Simulation summary

Zr2GaSb3 (P-4m2, no. 115), Zn incorporated on the Ga sublattice (Zn_Ga), 1 in 4 | rVV10 | near-Fermi-level density of states (DOS, window half-width ≈ 0.4 eV): 0.463 states/eV per atom
AgHgPS4 (Pc), Sb substituting for S (site 1 of 4), 1 in 16 | r2SCAN meta-GGA | unit cell dimension a: 6.338 Å | length of lattice vector b: 6.661 Å | c: 9.834 Å | d_avg (doped site to nearest atom): 2.532 Å | relative change in volume per atom: 3.619 %